With HSE06 hybrid DFT, we obtain for F on C's site in 4H-SiC in P63mc (on the hexagonal site of C, net spin 1 μB at charge 0 and 0 μB at charge -1, in a metastable form at charge 0) a (0/-) level relative to the valence band maximum of 2.93 eV and a (0/-) level's depth below the conduction band minimum of 0.21 eV.
Calculations on an interface-adjacent H interstitial at the coherent Al0.5Ga0.5N/GaN(0001) heterointerface (GaN side of interface 1 ((0001) Ga face, adjoining Al0.5Ga0.5N), distance 5.3 Å, bonded neighbors 1 N for charge +1 and 3 Ga for charge -1) with HSE06 hybrid DFT (remark: one site in one model; a metastable level; this method missed its lab check) yield a vertical charge transition level above the GaN VBM (charge 0 → -1) of 3.08 eV, an E_relax after vertical transition (0 → -1) of 1.06 eV, a vertical charge transition level above the GaN VBM (charge -1 → 0) of 1.14 eV, an E_relax after vertical transition (-1 → 0) of 0.88 eV and a mass-weighted distortion ΔQ (0/-1) of 2.2 amu^½ Å.
With r2SCAN meta-GGA, we obtain for an O atom (bonded to 1 In and 3 Zn; 3.26 Å from the defect) at interstitial H (charge +1; as a hydroxyl; nearest metals Zn at 2.4 Å, Zn at 2.5 Å, Zn at 2.5 Å, Zn at 2.6 Å and Zn at 2.7 Å) in amorphous indium-zinc oxide (1:5 In:Zn) (remark: such values missed their lab check; a learned potential made the glass; includes a lasting rearrangement of the glass; the sign means little, as η is near 1) a C_Q(¹⁷O) of 2.45 MHz and a quadrupole asymmetry parameter η of 0.92.
With r2SCAN+rVV10, we obtain for the reaction [C4H7O2]* + Mo(CO)6 → [C4H7O2]Mo(CO)5* + CO at a full inhibitor layer of butanoic acid (bound by nPrCOOH + OH* → C4H7O2* + H2O; 4.5 per nm²), less one molecule per cell, on amorphous Al2O3 film surface with an areal OH density of 7.2/nm² (cell footprint 1.11 nm²) (remark: not checked against measurements; one patch of a glass that a learned potential made; the reference layer relaxed to a lower form; the slab has a lower form) an energy change of reaction from isolated reactants to adsorbed products of 0.35 eV and a reaction energy including product desorption, relative to the separated reactants of 0.43 eV.
Calculations on the etch step (*Ge)2(*GeCl)GeCl → the surface without it + GeCl2(g) (GeCl2 leaving, with its neighbour's Cl; once the site has reacted with 1 Cl2) on clean Ge(100)-p(2×2) with buckled dimers (simulation cell with a 1.28 nm² cross-section parallel to the surface) with r2SCAN+rVV10 (remark: this method missed its lab check on desorption; for the first to leave a perfect terrace; other bonds change too) yield a ΔE_rxn including desorption of the products of 3.84 eV and an energy to desorb the gaseous product of 1.57 eV.
Calculations on the gas-phase dissociative electron attachment e⁻ + iPrOH → CH3CHOH⁻ + CH3 (parent molecule: isopropanol) with r2SCAN-D4//ωB97X-D3(BJ) (remark: not checked against measurements) yield a thermodynamic threshold energy at 0 K of 3.76 eV.
With PBEsol on r2SCAN+rVV10 geometries, we obtain for a free-standing (100) slab of polar orthorhombic (Pca21) Hf0.5Zr0.5O2 with 6 cation layers (polar axis c, Hf and Zr in alternate planes, 1×2 cell, bare, doped with 2 Y for Hf and 1 O vacancy per 51 Å² cell, dopants in the second cation layer at the face with the lower vacuum level before doping) (remark: not checked against measurements; the doped film is only metastable) an energy to dissolve bixbyite Y2O3 in the host and precipitate monoclinic HfO2 of 0.449 eV per Y and a change with doping in E_vac(high) − E_vac(low), with high and low denoting the faces as ranked before doping of 0.36 eV.
Calculations on SiH2N(C(CH3)(NCH3))(CH3)_ad → SiHN(C(CH3)(NCH3))(CH3)_ad + H_ad on NiSi2(111) (Si termination) with r2SCAN+rVV10//rev-vdW-DF2 (remark: not checked against measurements) yield an energy change of the surface reaction, each species adsorbed on its own of -0.15 eV.
With GGA-PBEsol, we obtain for an anatase TiO2 supercell of 16 formula units with 1 Ti replaced by Ca and 1 O vacancy (stress-free P1 structure, lowest-energy arrangement identified, parent anatase axes, a ≤ b) (remark: not checked against measurements; functionals give different space groups; the cell is polar, so this may be a frozen ferroelectric's response; includes local shifts around the defects) an ionic polarisation using formal charges of 2.0 μC/cm².
With GGA-PBEsol, we obtain for the polar Pca2₁ phase of ZrO2 with 3.12 cat.% Mg and compensating vacancies on 1.56% of O sites ((111)-oriented film at +3% epitaxial strain, biaxial, one Zr31MgO63 special quasirandom structure, uniform switching in which polar layers become spacers and vice versa) (remark: the same calculation in r2SCAN+rVV10 missed its lab check; the polar phase is strongly distorted; real films switch at far lower fields) an intrinsic coercive field for forward switching, from the steepest slope of the energy path of 8.0 MV/cm and an E_c,int from the path's maximum slope, backward direction of 4.3 MV/cm.
With scalar-relativistic r2SCAN, we obtain for a single gas-phase pair of neutral Rb and Ag atoms (Φ = V/V_C, with V_C the bare-nucleus Coulomb repulsion, lowest electronic state found) (remark: not checked against measurements) a screening function at r = 0.7 Å of 0.0242, a screening function at r = 0.8 Å of 0.0169, a screening function at r = 0.9 Å of 0.0116, a screening function at r = 1 Å of 0.00795, a screening function at r = 1.1 Å of 0.00553 and a screening function at r = 1.2 Å of 0.00391.
With PBEsol ΔSCF on r2SCAN+rVV10 geometries, we obtain for an N atom (bonded to 2 H, and to 2 Mo of the surface) of intact adsorbed NH2 on Mo(110)-(2×1)-O (θ = 1/2, 3-fold hollow sites) (at a coverage of 0.89/nm²) a N 1s core-level binding energy relative to E_F (calibrated against one experimental peak) of 398.16 eV.
With GGA-PBEsol, we obtain for CaRh2B2 in Fddd (r2SCAN structure, axes a < b < c) a ballistic conductance per unit area across the (001) plane of 0.129 ×10¹⁵ S/m², a ballistic conductance per unit area across the (100) plane of 0.201 ×10¹⁵ S/m², a ballistic conductance per unit area across the (010) plane of 0.211 ×10¹⁵ S/m², a ballistic conductance per unit area across the (110) plane of 0.206 ×10¹⁵ S/m², a ballistic conductance per unit area across the (101) plane of 0.202 ×10¹⁵ S/m² and a ballistic conductance per unit area across the (011) plane of 0.191 ×10¹⁵ S/m².
Calculations on e + ZrH → Zr+ + H- + e (ion-pair production, gas phase) with r2SCAN-D4//ωB97X-D3(BJ) (remark: not checked against measurements; a ground state's spin is unsure; an atom's spin-orbit lowering may be too small) yield a thermodynamic threshold energy at 0 K of 8.57 eV.
Calculations on the reaction O-H* + MoCl5 → O-MoCl4* + HCl at a full inhibitor layer of trimethoxy(propyl)silane (bound by Si(nPr)(OMe)3 + H* → SiC5H13O2* + CH4O; 2.8 per nm²), less one molecule per cell, on amorphous SiO2 film surface with an areal OH density of 4.1/nm² (cell footprint 1.45 nm²) with r2SCAN+rVV10 (remark: one patch of a glass that a learned potential made; the slab has a lower form) yield a Bader charge on the reacting Mo atom in the transition state of 2.21 e and a Bader charge on the reacting Cl atom in the transition state of -0.48 e.
Calculations on the Σ29 (520)[001] symmetric tilt grain boundary in fluorite CoSi2 with LDA + Landauer transport (remark: the same calculation in r2SCAN missed its lab check on pure metals' clean boundaries; its magnetic state is unsure) yield a RA of the spin-up channel alone of 4.03 fΩ m² and a spin-down channel area-specific resistance of 4.03 fΩ m².